Task: estimate the transition-state theory on rev-vdW-DF2//r2SCAN+rVV10 result for Mo(CO)6 adsorbed on NiSi(010) without adsorbates, in the Pnma convention that takes b as the shortest axis (cell footprint 1.13 nm², gas pressure set to 10 Pa) (remark: not checked against measurements; the slab has a lower form).
Answer: log10 of the equilibrium fractional coverage by the intact molecule, ignoring reactions (250 °C) -5.2